Simulation summary

Formula  Symmetry  System  Method  Remark  Hole mass (harmonic mean over directions) [m_e]
Y3In5N8  Cmm2  +2.4% biaxial strain in the (001) plane, other dimensions held  GGA-PBE  doubtful  0.543